Task: estimate the ωB97M-V//r²SCAN+rVV10 result for the reaction O-[C4H12NSi]* + Hf(MeCp)2Me2 → O-Hf(MeCp)2Me* + [C4H12NSi]Me (Hf(MeCp)2Me2 = dimethylbis(methylcyclopentadienyl)hafnium) at a full inhibitor layer of bis(dimethylamino)dimethylsilane (bound by SiMe2(NMe2)2 + H* → SiC4H12N* + C2H7N; 2.1 per nm²), less one molecule per cell, on a-SiO2 slab with 4.1 surface OH per nm² (lateral cell area: 1.45 nm²) (remark: not checked against measurements; one patch of a glass that a learned potential made; the reference layer relaxed to a lower form; the slab has a lower form).
Answer: reaction energy with the products still adsorbed, referenced to the separated reactants 0.03 eV and E(separated products) − E(separated reactants) -0.41 eV

Q: What does r²SCAN+rVV10//rev-vdW-DF2 give for the reaction COOH* → CO* + OH* on Si-terminated C49-TiSi2(021) (axes a < c < b) (remark: not checked against measurements)?
A: The energy change of the surface reaction, each species adsorbed on its own is -0.77 eV.

Q: What does PBE0-D3(BJ) on r²SCAN+rVV10 geometries give for the reaction Ga-O + H2O → Ga-OH + H-O of one molecule with one Ga-O bond in non-crystalline Ga2O3 (for cleavage of one 1.93 Å bond selected for a low transition-state energy, where the attacked Ga has 4 O neighbors and the departing O has 3 Ga neighbors, with angles of 93° and 137° to the bond at that O) (remark: the same calculation in r2SCAN+rVV10 missed its lab check on reaction energies; a learned potential made the glass; other bonds change too; the search is unsure in glasses with a metal; the molecule falls apart with no barrier)?
A: The E(product) − E(empty glass) − E(free molecule) is -0.87 eV.

Q: What does r²SCAN+rVV10//rev-vdW-DF2 give for splitting of CHC(O)O* into co-products CO2* and CH* on the (111) face of rhodium (remark: not checked against measurements; the slab's lower magnetic state isn't used)?
A: The energy change of the surface reaction, each species adsorbed on its own is -0.69 eV.

Task: estimate the r²SCAN+rVV10//rev-vdW-DF2 result for the reaction Nb(N(CH3)2)2* → Nb(CH3NCH2)(N(CH3)2)* + H* on Si-terminated NbSi2(10-12) (remark: this method puts whole depositions too far uphill).
Answer: energy change of the surface reaction, each species adsorbed on its own -0.18 eV

Task: estimate the r²SCAN+rVV10 result for the reaction O-[C3H9Si]* + Hf(NMe2)4 → O-Hf(NMe2)3* + [C3H9Si]NMe2 (Hf(NMe2)4 = tetrakis(dimethylamido)hafnium) at a full inhibitor layer of (diethylamino)trimethylsilane (bound by SiMe3(NEt2) + H* → SiC3H9* + C4H11N; 2.5 per nm²) on a-HfO2 slab with 6.7 surface OH per nm² (lateral cell area: 1.19 nm²) (remark: not checked against measurements; one patch of a glass that a learned potential made; other bonds change too).
Answer: reaction energy with the products still adsorbed, referenced to the separated reactants -0.32 eV and E(separated products) − E(separated reactants) -0.12 eV

Task: estimate the r²SCAN+rVV10//rev-vdW-DF2 result for Ru(C6H6)_ads → Ru_ads + C6H6_ads on ruthenium (0001) (remark: this method puts whole depositions too far uphill).
Answer: energy change of the surface reaction, each species adsorbed on its own -0.50 eV

Q: What does rev-vdW-DF2//r²SCAN+rVV10 give for the reaction Si2H5* + H* → SiH2* + SiH4(g) (elimination from an adsorbed fragment; the group's SiH3 leaves with the other site's H, and its Si atom bonds to that site) at the two atoms of one dimer (Ge-Si2H5 and Ge-H) on otherwise H-covered Si(001) with a (2×1) reconstruction (2.36 nm² slab cell) (remark: not checked against measurements)?
A: The energy of reaction to the separated products is 1.10 eV, the surface reaction energy excluding product desorption is 0.87 eV and the energy cost of desorbing the gaseous product from the surface is 0.22 eV.

Task: estimate the r²SCAN+rVV10//rev-vdW-DF2 result for the reaction (CH3)2NNH2* → CH3N(CH2)NH2* + H* on W(110) (remark: not checked against measurements).
Answer: energy change of the surface reaction, each species adsorbed on its own -1.06 eV

Q: What does optB88-vdW//rev-vdW-DF2 give for Al(CH3)3I(a) → Al(CH3)3(a) + I(a) on the Al-terminated (110) face of Al3Ta (remark: this method puts whole depositions too far uphill)?
A: The energy change of the surface reaction, each species adsorbed on its own is -0.36 eV.

Q: What does rev-vdW-DF2 give for the reaction MoH(Cp)* → MoH* + (Cp)* on Mo(110) (remark: this method puts whole depositions too far uphill)?
A: The energy change of the surface reaction, each species adsorbed on its own is 0.19 eV.

Task: estimate the RPBE//rev-vdW-DF2 result for the reaction AlH3I* → AlH3* + I* on Cu(111) (remark: this method puts whole depositions too far uphill; a bond is so stretched that an adsorbate may be little more than its pieces).
Answer: energy change of the surface reaction, each species adsorbed on its own -0.10 eV

Task: estimate the optB88-vdW//rev-vdW-DF2 result for the elementary step NH3* → NH2* + H* on F-covered Ir(111) with 13.6 preadsorbed F atoms per nm² (simulation cell of 1.03 nm² in the surface plane) (remark: not checked against measurements).
Answer: energy change of the surface reaction, each species adsorbed on its own 1.45 eV

Q: What does ωB97M-V//r²SCAN+rVV10 give for the reaction [C2H5O]* + Hf(NMe2)4 → NMe2* + [C2H5O]Hf(NMe2)3 (Hf(NMe2)4 = tetrakis(dimethylamido)hafnium) at a full inhibitor layer of ethanol (bound by EtOH + OH* → C2H5O* + H2O; 5.4 per nm²) on a-Al2O3 slab with 7.2 surface OH per nm² (lateral cell area: 1.11 nm²) (remark: not checked against measurements; one patch of a glass that a learned potential made; the separated products may be too high; the slab has a lower form)?
A: The E(separated products) − E(separated reactants) is 1.07 eV.

Q: What does optB88-vdW//rev-vdW-DF2 give for Al–acac cleavage in Al(N(CH3)2)(acac)* forming Al(N(CH3)2)* and acac* on the Al/Rh-terminated (110) surface of RhAl (acac: acetylacetonate) (remark: this method puts whole depositions too far uphill)?
A: The energy change of the surface reaction, each species adsorbed on its own is 1.37 eV.

Task: estimate the r²SCAN+rVV10//rev-vdW-DF2 result for the elementary step SiCl3OC(CH3)(CHC(CH3)(O))* → SiCl2OC(CH3)(CHC(CH3)(O))* + Cl* over the Co/Si-terminated CoSi(100) slab (remark: not checked against measurements; a lower, chelated state may have been missed; the slab's lower magnetic state isn't used).
Answer: energy change of the surface reaction, each species adsorbed on its own -1.24 eV

Task: estimate the RPBE//rev-vdW-DF2 result for the reaction Al(CH3CH(CH2)CH3)2* + TiCpCl3* → Al(CH3CH(CH2)CH3)2Cl* + TiCpCl2* on Al-terminated γ-TiAl(110) (remark: this method puts whole depositions too far uphill; may include the slab's own magnetism).
Answer: energy change of the surface reaction, each species adsorbed on its own -0.44 eV

Task: estimate the rev-vdW-DF2 result for the reaction Sc(C2H5)Cl2* + H* → ScCl2* + C2H6* on Al/Sc-terminated Al3Sc(111) (remark: this method puts whole depositions too far uphill).
Answer: energy change of the surface reaction, each species adsorbed on its own -0.03 eV

Task: estimate the HSE06-D3(BJ)//r²SCAN+rVV10 with a ωB97M-V cluster correction result for the etch step (*Si)GeF3 + *Si-F → *Si + *Si + GeF4(g) (GeF4 leaving, with a neighbour's F; once the site has reacted with 2 F2; Ge in place of the reacting Si atom) on Si(100)-(2×1), with one F on each dimer atom (1.18 nm² cell) (remark: not checked against measurements).
Answer: reaction energy excluding product desorption 2.20 eV

Q: What does optB88-vdW//rev-vdW-DF2 give for CH2C* → CH2* + C* on the Mo/N-terminated β-Mo2N(001) surface (remark: not checked against measurements)?
A: The energy change of the surface reaction, each species adsorbed on its own is -0.12 eV.

Q: What does rev-vdW-DF2 on r²SCAN+rVV10 geometries give for the reaction Si-O + HF → Si-F + H-O of one molecule with one Si-O bond in methylated silica glass (SiCOH) with three Si atoms per methyl group (simulation cell Si30C10O55H30) (attack at the Si of one SiO4 unit, 1.61 Å bond taken as typical, leaving O shared by 2 Si with a bridging angle of 132°) (remark: the same calculation in r2SCAN+rVV10 missed its lab check on reaction energies; the glass is a bond-switching model)?
A: The E(product) − E(empty glass) − E(free molecule) is 0.21 eV.

Task: estimate the rev-vdW-DF2 result for the reaction C6H6* → CHCHCHCHCHCH* on Ni(111) (remark: not checked against measurements).
Answer: energy change of the surface reaction, each species adsorbed on its own 0.87 eV

Q: What does r²SCAN+rVV10//rev-vdW-DF2 give for the reaction CH2CH* → CH2* + CH* on Si-terminated TiSi(210) (axes b < c < a) (remark: not checked against measurements)?
A: The energy change of the surface reaction, each species adsorbed on its own is 0.08 eV.

Task: estimate the rev-vdW-DF2 result for the elementary step *SiClN(C(CH3)(NCH3))(CH3) → *SiN(C(CH3)(NCH3))(CH3) + *Cl over NiSi2(111) (Si-terminated) (remark: not checked against measurements).
Answer: energy change of the surface reaction, each species adsorbed on its own -0.07 eV